First-principles data

| formula | symmetry | method | result |
|---|---|---|---|
| Hf2CBi | R-3m, #166 | DFT (r2SCAN) | calculated density 13.06 g cm⁻³; energy relative to the most stable decomposition products 74 meV atom⁻¹; E_coh per atom 6.27 eV/atom; Fermi-level density of states 0.49 per eV per atom |
| Nb2Ru6B | Fm-3m, #225 | DFT (r2SCAN) | relative width of the superconducting gap distribution on the Fermi surface in r2SCAN, with any spin-orbit coupling correction 99 %; defect-free London length λL calculated with r2SCAN, including the spin-orbit correction if any 47 nm; clean-limit coherence length (r2SCAN, with any SOC correction) 660 nm; electron–phonon coupling constant times mean square phonon energy (r2SCAN, including any spin–orbit correction) 296 meV²; logarithmic average phonon frequency ω_log 21.3 meV |